Computed values

- In4HgMgSe8 [P-4, no. 81]: r²SCAN+rVV10 density 5.50 g/cm³, energy above competing phases 6 meV/atom, cohesive energy 3.22 eV/atom
- GdBeBO4 [P1]: r2SCAN formation energy -3.15 eV per atom
- WZn3O6 [I-42m, no. 121]: r²SCAN+rVV10 magnetic moment 0.00 μB per atom
- aluminum arsenate [P-1, no. 2]: DD-RSH-CAM with spin-orbit coupling theoretical excess of the least direct gap over the band gap by DD-RSH-CAM 0.06 eV
- MoCr2O6 [Pbcn, no. 60]: r²SCAN+U volume 10.2 Å³ per atom
- Sn4Ga2In2Ba5Br2 [R-3m, no. 166]: r²SCAN+rVV10 bulk modulus 32 GPa
- Li2MgNi3O8 [P4332], (110) surface, no spin: r2SCAN (remark: may be polar) surface energy 1.89 J/m²
- Mo6NbS8 [P1, no. 1]: PBEsol density 5.74 g/cm³, states at Fermi level 0.47 per eV per atom
- CoTi2 [I4/mmm, no. 139]: r2SCAN shear modulus 78 GPa, Young's modulus 198 GPa
- ThTeS [P-62m, no. 189]: r2SCAN volume 26.5 Å³ per atom
- Co7GeSi17 [P21/m, no. 11]: r2SCAN density 4.71 g/cm³, energy above competing phases 38 meV/atom, cohesive energy 4.95 eV/atom, states at Fermi level 0.27 per eV per atom
- Hf2CaSrO6 [Pmc21, no. 26]: r²SCAN+rVV10 bulk modulus 171 GPa
- Sn2Ga23As23 [Pmm2, no. 25]: r2SCAN density 5.30 g/cm³, energy above competing phases 33 meV/atom, cohesive energy 3.27 eV/atom
- ScNaSe2 [R-3m, no. 166]: r2SCAN formation energy -1.85 eV per atom
- B-niobium(V) oxide(111) slab [C2/c, no. 15]: r²SCAN+rVV10 semilocal electron affinity 4.54 eV, semilocal ionisation energy 7.54 eV; vs experiment: Nb2O5 (phase not stated): electron affinity = 4.25 eV (from conduction band minimum versus vacuum), ionisation energy = 7.79 eV
- Cu2PoO4 [I41/a]: r²SCAN+U shear modulus 64 GPa, Young's modulus 172 GPa